DFT results

vdW-DF2 run on BiAlPAs (Cm) (remark: doubtful: it includes the strain energy of another functional's geometry) finished: E_f = -0.18 eV/atom
DFT (PBEsol) run on TaIr2 (Cmmm) finished: E_f = -0.66 eV/atom